Simulation summary

second intermediate in the aqueous cleavage of the Si-O bond of Si(OSi(OH)3)2(OH)-OSi(OH)3 (a cluster model of SiO2) by acid hydrolysis with H3O⁺, 3 further explicit waters, etchant at 1 mol/L, associative path; at this point: adduct by ωB97M-V/SMD//B3LYP-D4 => Si-O Wiberg bond order (bond to the leaving group) 0.34, intrinsic atomic orbital (IAO) charge on the Si center 1.91 e, intrinsic atomic orbital (IAO) charge of the departing oxygen -0.85 e
the first transition state in the aqueous cleavage of the Si-O bond of Si(OSiH3)(OH)2-OSiH3 (a cluster model of SiO2) by water (helped by NH4⁺), 3 further explicit waters, etchant at 1 mol/L, associative path; at this point: Si-O forms by ωB97M-V/SMD//B3LYP-D4 => Si-O Wiberg bond order (bond to the leaving group) 0.63, intrinsic atomic orbital (IAO) charge on the Si center 1.90 e, intrinsic atomic orbital (IAO) charge of the departing oxygen -1.01 e, Wiberg bond index of the forming Si–O bond 0.20
the second transition state in the aqueous cleavage of the Si-O bond of Si(NH2)3-OSiH3 (a cluster model of silicon oxynitride) by acid hydrolysis with H3O⁺, 3 further explicit waters, etchant at 1 mol/L, associative path; at this point: 3 H transfers by ωB97M-V/SMD//B3LYP-D4 => Si-O Wiberg bond order (bond to the leaving group) 0.67, intrinsic atomic orbital (IAO) charge on the Si center 1.77 e, intrinsic atomic orbital (IAO) charge of the departing oxygen -1.02 e
the third transition state in the aqueous cleavage of the Si-O bond of Si(OH)F2-OSiH3 (a cluster model of SiO2) by H2O2 (keeping its O-O bond), 3 further explicit waters, etchant at 1 mol/L, associative path; at this point: Si-O breaks by ωB97M-V/SMD//B3LYP-D4 => Si-O Wiberg bond order (bond to the leaving group) 0.22, intrinsic atomic orbital (IAO) charge on the Si center 2.00 e, intrinsic atomic orbital (IAO) charge of the departing oxygen -0.86 e
first intermediate in the aqueous cleavage of the Si-O bond of Si(NH2)3-OSiH3 (a cluster model of silicon oxynitride) by acid hydrolysis with H3O⁺, 3 further explicit waters, etchant at 1 mol/L, associative path; at this point: adduct by ωB97M-V/SMD//B3LYP-D4 => Si-O Wiberg bond order (bond to the leaving group) 0.66, intrinsic atomic orbital (IAO) charge on the Si center 1.76 e, intrinsic atomic orbital (IAO) charge of the departing oxygen -1.02 e
the third intermediate in the aqueous cleavage of the Si-O bond of Si(OSiH3)(OH)2-OH (a cluster model of SiO2) by HF, 3 further explicit waters, etchant at 1 mol/L, associative path; at this point: adduct by ωB97M-V/SMD//B3LYP-D4 => Si-O Wiberg bond order (bond to the leaving group) 0.41, intrinsic atomic orbital (IAO) charge on the Si center 1.92 e, intrinsic atomic orbital (IAO) charge of the departing oxygen -0.72 e, Wiberg bond order of the new Si–F bond 0.50
third intermediate in the aqueous cleavage of the Si-O bond of SiF3-OSi(OH)3 (a cluster model of SiO2) by H2SO4, 3 further explicit waters, etchant at 1 mol/L, its parts already together, associative path; at this point: adduct by ωB97M-V/SMD//B3LYP-D4 => Si-O Wiberg bond order (bond to the leaving group) 0.34, intrinsic atomic orbital (IAO) charge on the Si center 1.97 e, intrinsic atomic orbital (IAO) charge of the departing oxygen -0.82 e
aqueous-phase Si(OSiH3)2(SiH3)-OSiH3, reactant state, dash marks the bond to be attacked by ωB97M-V/SMD//B3LYP-D4 => Si-O Wiberg bond order (bond to the leaving group) 0.73, intrinsic atomic orbital (IAO) charge on the Si center 1.52 e, intrinsic atomic orbital (IAO) charge of the departing oxygen -1.01 e, energy of the highest occupied molecular orbital -10.285 eV, lowest virtual orbital energy ε_L (possibly a diffuse state) 0.799 eV
second transition state in the aqueous cleavage of the Si-O bond of Si(OH)3-OZr(OH)3 (a cluster model of a silicate of Zr) by HF2⁻, 3 further explicit waters, etchant at 1 mol/L, associative path; at this point: H transfer by ωB97M-V/SMD//B3LYP-D4 => Si-O Wiberg bond order (bond to the leaving group) 0.66, intrinsic atomic orbital (IAO) charge on the Si center 1.89 e, intrinsic atomic orbital (IAO) charge of the departing oxygen -0.92 e
first intermediate in the aqueous cleavage of the Si-O bond of SiH2(OSiH3)-OSiH3 (a cluster model of hydrogen silsesquioxane) by water, 3 further explicit waters, in pure water, associative path; at this point: adduct by ωB97M-V/SMD//B3LYP-D4 => Si-O Wiberg bond order (bond to the leaving group) 0.61, intrinsic atomic orbital (IAO) charge on the Si center 1.35 e, intrinsic atomic orbital (IAO) charge of the departing oxygen -1.03 e
the first intermediate in the aqueous cleavage of the Si-O bond of Si(OH)3-OHf(OH)3 (a cluster model of a silicate of Hf) by OH⁻, 3 further explicit waters, etchant at 1 mol/L, associative path; at this point: adduct by ωB97M-V/SMD//B3LYP-D4 => Si-O Wiberg bond order (bond to the leaving group) 0.60, intrinsic atomic orbital (IAO) charge on the Si center 1.88 e, intrinsic atomic orbital (IAO) charge of the departing oxygen -0.84 e
second transition state in the aqueous cleavage of the Si-O bond of Si(OSiH3)(OH)2-OSiH3 (a cluster model of SiO2) by HO2⁻ (keeping its O-O bond), 3 further explicit waters, etchant at 1 mol/L, associative path; at this point: Si-O breaks by ωB97M-V/SMD//B3LYP-D4 => Si-O Wiberg bond order (bond to the leaving group) 0.20, intrinsic atomic orbital (IAO) charge on the Si center 1.89 e, intrinsic atomic orbital (IAO) charge of the departing oxygen -1.02 e
fifth transition state in the aqueous cleavage of the Si-O bond of Si(OSiH3)2(OH)-OH (a cluster model of SiO2) by HF with H3O⁺, 3 further explicit waters, etchant at 1 mol/L, its parts already together, associative path; at this point: Si-O breaks by ωB97M-V/SMD//B3LYP-D4 => Si-O Wiberg bond order (bond to the leaving group) 0.19, intrinsic atomic orbital (IAO) charge on the Si center 1.97 e, intrinsic atomic orbital (IAO) charge of the departing oxygen -0.74 e
fourth transition state in the aqueous cleavage of the Si-O bond of Si(OH)3-OGa(OH)2(H2O) (a cluster model of a silicate of Ga) by water (helped by H3PO4), 3 further explicit waters, etchant at 1 mol/L, associative path; at this point: Si-O breaks by ωB97M-V/SMD//B3LYP-D4 => Si-O Wiberg bond order (bond to the leaving group) 0.21, intrinsic atomic orbital (IAO) charge on the Si center 1.91 e, intrinsic atomic orbital (IAO) charge of the departing oxygen -0.85 e
intermediate in the aqueous cleavage of the Si-O bond of Si(OH)F2-OH by OH⁻, 3 further explicit waters, etchant at 1 mol/L, associative path; at this point: adduct by ωB97M-V/SMD//B3LYP-D4 => Si-O Wiberg bond order (bond to the leaving group) 0.67, intrinsic atomic orbital (IAO) charge on the Si center 1.95 e, intrinsic atomic orbital (IAO) charge of the departing oxygen -0.89 e
fourth transition state in the aqueous cleavage of the Si-O bond of SiF3-OB(OH)3⁻ (a cluster model of borosilicate glass) by OH⁻, 3 further explicit waters, etchant at 1 mol/L, associative path; at this point: Si-O breaks by ωB97M-V/SMD//B3LYP-D4 (remark: continuum solvation is poor at so high a charge) => Si-O Wiberg bond order (bond to the leaving group) 0.14, intrinsic atomic orbital (IAO) charge on the Si center 1.96 e, intrinsic atomic orbital (IAO) charge of the departing oxygen -0.79 e
second transition state in the aqueous cleavage of the Si-O bond of Si-OH at a corner of the cube Si8O12, whose other corners bear H (a cluster model of SiO2) by HF with H3O⁺, 3 further explicit waters, etchant at 1 mol/L, its parts already together, associative path; at this point: H transfer by ωB97M-V/SMD//B3LYP-D4 => Si-O Wiberg bond order (bond to the leaving group) 0.53, intrinsic atomic orbital (IAO) charge on the Si center 1.90 e, intrinsic atomic orbital (IAO) charge of the departing oxygen -0.77 e
second intermediate in the aqueous cleavage of the Si-O bond of Si-OH at a corner of the cage Si4O6, whose other corners bear H (a cluster model of SiO2) by H3PO4, 3 further explicit waters, etchant at 1 mol/L, associative path; at this point: adduct by ωB97M-V/SMD//B3LYP-D4 => Si-O Wiberg bond order (bond to the leaving group) 0.42, intrinsic atomic orbital (IAO) charge on the Si center 1.88 e, intrinsic atomic orbital (IAO) charge of the departing oxygen -0.69 e
third transition state in the aqueous cleavage of the Si-O bond of SiF3-OSiH3 (a cluster model of SiO2) by water (helped by H2SO4), 3 further explicit waters, etchant at 1 mol/L, its parts already together, associative path; at this point: H transfer by ωB97M-V/SMD//B3LYP-D4 => Si-O Wiberg bond order (bond to the leaving group) 0.46, intrinsic atomic orbital (IAO) charge on the Si center 2.02 e, intrinsic atomic orbital (IAO) charge of the departing oxygen -0.90 e
first transition state in the aqueous cleavage of the Si-O bond of Si(OH)3-OB(OH)3⁻ (a cluster model of borosilicate glass) by water, 3 further explicit waters, in pure water, associative path; at this point: Si-O forms and H transfer by ωB97M-V/SMD//B3LYP-D4 => Si-O Wiberg bond order (bond to the leaving group) 0.71, intrinsic atomic orbital (IAO) charge on the Si center 1.86 e, intrinsic atomic orbital (IAO) charge of the departing oxygen -0.92 e, Wiberg bond index of the forming Si–O bond 0.43
second transition state (TS2) in the mechanism by which HF cleaves the Si–O bond of Si(OH)3-OSiH3 (a cluster representing SiO2) in water, 1 further explicit water, etchant at 1 mol/L, associative path; at this point: 2 H transfers by ωB97M-V/SMD//B3LYP-D4 => Si-O Wiberg bond order (bond to the leaving group) 0.52, intrinsic atomic orbital (IAO) charge on the Si center 1.92 e, intrinsic atomic orbital (IAO) charge of the departing oxygen -1.02 e
intermediate in the aqueous cleavage of the Si-O bond of Si(OH)-O at a corner of the cube Si8O12, whose other corners bear H (a cluster model of SiO2) by OH⁻, 3 further explicit waters, etchant at 1 mol/L, associative path; at this point: adduct by ωB97M-V/SMD//B3LYP-D4 => Si-O Wiberg bond order (bond to the leaving group) 0.54, intrinsic atomic orbital (IAO) charge on the Si center 1.87 e, intrinsic atomic orbital (IAO) charge of the departing oxygen -1.01 e
the second transition state in the aqueous cleavage of the Si-O bond of SiF3-OAs(OH)2 (a cluster model of arsenic-doped oxide) by acid hydrolysis with H3O⁺, 3 further explicit waters, etchant at 1 mol/L, associative path; at this point: H transfer by ωB97M-V/SMD//B3LYP-D4 => Si-O Wiberg bond order (bond to the leaving group) 0.70, intrinsic atomic orbital (IAO) charge on the Si center 2.01 e, intrinsic atomic orbital (IAO) charge of the departing oxygen -0.96 e
intermediate in the aqueous cleavage of the Si-O bond of Si(OH)3-OTi(OH)3 (a cluster model of a silicate of Ti) by water, 3 further explicit waters, in pure water, associative path; at this point: adduct by ωB97M-V/SMD//B3LYP-D4 => Si-O Wiberg bond order (bond to the leaving group) 0.52, intrinsic atomic orbital (IAO) charge on the Si center 1.87 e, intrinsic atomic orbital (IAO) charge of the departing oxygen -0.79 e